Calculations on TeY3Zn (C2/m, no. 12) with r²SCAN+rVV10 yield a number of electrons in occupied 4d states per Y atom of 2.2, a DOS-weighted average of E − EF over occupied Y 4d states of -1.60 eV, a number of electrons in occupied 3d states per Zn atom of 9.9, a DOS-weighted average of E − EF over occupied Zn 3d states of -7.13 eV, a number of electrons in occupied 5s states per Te atom of 1.6 and a DOS-weighted average of E − EF over occupied Te 5s states of -12.55 eV.
Calculations on C13H20ClN3O2 (P-1, no. 2) with r²SCAN+rVV10 yield a number of electrons in occupied 2p states per C atom of 2.8, a centre of gravity of the occupied C 2p states with respect to the top of the valence band of -4.87 eV, a number of electrons in occupied 1s states per H atom of 0.7, a centre of gravity of the occupied H 1s states with respect to the top of the valence band of -5.52 eV, a number of electrons in occupied 2p states per O atom of 4.4 and a centre of gravity of the occupied O 2p states with respect to the top of the valence band of -3.74 eV.